Task: estimate the band alignment (HSE06, as a correction to r2SCAN) result for a (010) slab of NpNbO4 (space group C2/c).
Answer: conduction-band discontinuity ΔEC relative to cubic SiC at the HSE06 level 1.29 eV, HSE06 hole injection barrier from cubic SiC -1.78 eV and lower of the HSE06 electron and hole injection barriers from cubic SiC at the lowest-energy surface -1.78 eV

Q: What does band alignment (HSE06, as a correction to r2SCAN) give for a (001) slab of Hf3SnO8 (space group P2) (against: SiC)?
A: The conduction-band discontinuity ΔEC relative to cubic SiC at the HSE06 level is 1.52 eV, the HSE06 hole injection barrier from cubic SiC is 1.77 eV and the HSE06 minimum band offset with respect to cubic SiC is 1.52 eV.

Q: What does band alignment (HSE06, as a correction to r2SCAN) give for a (001) slab of Ca3MoO6 (space group P2_1/c) (against: SiC) (remark: from the mean of two faces 0.9 eV apart; about 0.8 eV less on a face of like energy)?
A: The conduction-band discontinuity ΔEC relative to cubic SiC at the HSE06 level is 1.64 eV.

Task: estimate the band alignment (HSE06, as a correction to r2SCAN) result for a (110) slab of Lu2MoO6 (space group C2/c) (atoms: as cut, against: SiC).
Answer: conduction-band discontinuity ΔEC relative to cubic SiC at the HSE06 level -3.15 eV, HSE06 hole injection barrier from cubic SiC 4.37 eV and HSE06 minimum band offset with respect to cubic SiC -3.15 eV

Q: What does band alignment (HSE06, as a correction to r2SCAN) give for a (001) slab of scheelite GdTaO4?
A: The conduction-band discontinuity ΔEC relative to cubic SiC at the HSE06 level is 2.01 eV, the HSE06 hole injection barrier from cubic SiC is 1.94 eV and the lower of the HSE06 electron and hole injection barriers from cubic SiC at the lowest-energy surface is 1.94 eV.

Q: What does band alignment (HSE06, as a correction to r2SCAN) give for a (110) slab of cubic perovskite LaAlO3 (remark: about 1.5 eV more on a face of like energy; the crystal distorts in a learned potential)?
A: The conduction-band discontinuity ΔEC relative to cubic SiC at the HSE06 level is 1.80 eV.